{"formula": "a-Ga-Zn-O (cation ratio Ga:Zn = 5:1)", "case": "Ga atom (with a share of the trapped electrons; neighbours O at 1.85, 1.98 and 1.98 Å; nearest metal Ga at 2.53 Å; 1.54 Å from the defect) at an O vacancy with one H 2.0 Å away (charge -1; as H on metal; the missing O was bonded to 3 Ga; the metals nearest to the vacant site are Ga at 1.2 Å, Ga at 1.5 Å, Ga at 2.9 Å, Ga at 3.3 Å and Ga at 3.5 Å)", "xc": "HSE06 ΔSCF on r²SCAN geometries", "remark": "not checked against measurements; a learned potential made the glass; metals trap two of the electrons; includes a lasting rearrangement of the glass; without the cell's charged background, about 0.2 eV higher per unit of positive charge", "XPS chemical shift ΔEb of the Ga 2p level relative to its mean in the defect-free film [eV]": -0.27}